We ran PBE on Hg6AgAu (space group #166) (remark: doubtful) and found that its density of electronic states g(E) within roughly 0.2 eV on either side of the Fermi level is 0.320 states/eV per atom. We ran PBEsol on Pb2LaRbO6 (space group #123) (remark: doubtful) and found that its density of electronic states g(E) within roughly 0.2 eV on either side of the Fermi level is 0.064 states/eV per atom. When MoNb2HfN4 (space group #8) is calculated with LAK, the density of electronic states g(E) within roughly 0.2 eV on either side of the Fermi level is 0.253 states/eV per atom. When ordered Sr0.5Ca0.5FeO3 (space group #123) (+3% equibiaxial strain in (100), other strain components zero) is calculated with PBE, the density of electronic states g(E) within roughly 0.2 eV on either side of the Fermi level is 0.227 states/eV per atom, the spin polarisation near the Fermi level is -24.31 %, the largest local magnetic moment (spin contribution) is 2.990 μ_B and the average in-plane normal stress (+ tensile, − compressive) is 8.955 GPa. When L10 ZnPt (space group #123) (at 3 GPa) is calculated with MS2, the density of electronic states g(E) within roughly 0.2 eV on either side of the Fermi level is 0.221 states/eV per atom and the Fermi velocity averaged over the Fermi surface is 11.55 10⁵ m/s. We ran TPSS on Co2Ru2TiTa (space group #44) ((010) in-plane biaxial strain of -4.5%) and found that its density of electronic states g(E) within roughly 0.2 eV on either side of the Fermi level is 1.213 states/eV per atom. When TiCr3O6 (space group R3) is calculated with PBE, the density of electronic states g(E) within roughly 0.2 eV on either side of the Fermi level is 0.413 states/eV per atom, the spin polarisation near the Fermi level is -97.44 % and the largest local magnetic moment (spin contribution) is 2.370 μ_B. We ran PBEsol on Zr3Cu4Ge2 (space group P-62m) (+2% uniaxial strain along [1-100]) and found that its density of electronic states g(E) within roughly 0.2 eV on either side of the Fermi level is 0.388 states/eV per atom, its elastic strain energy is 2.968 meV atom⁻¹ and its σ_uniaxial (tensile > 0) is 3.106 GPa. We ran rev-vdW-DF2 on WCrP2I2 (space group P-6m2) and found that its density of electronic states g(E) within roughly 0.2 eV on either side of the Fermi level is 0.656 states/eV per atom. When Fe2Pt3Ni3 (space group P4mm) (+2% biaxial strain in the (001) plane) is calculated with PBE, the density of electronic states g(E) within roughly 0.2 eV on either side of the Fermi level is 0.863 states/eV per atom, the spin polarisation near the Fermi level is -52.66 % and the largest local magnetic moment (spin contribution) is 3.168 μ_B. When cubic NbSrO3 ((001) in-plane biaxial strain of -0.5%) is calculated with PBE (remark: doubtful), the density of electronic states g(E) within roughly 0.2 eV on either side of the Fermi level is 0.249 states/eV per atom. When Al2NiTi (space group #225) is calculated with LDA, the density of electronic states g(E) within roughly 0.2 eV on either side of the Fermi level is 1.046 states/eV per atom, the Fermi velocity averaged over the Fermi surface is 2.064 10⁵ m/s and the largest local magnetic moment (spin contribution) is 0.000 μ_B.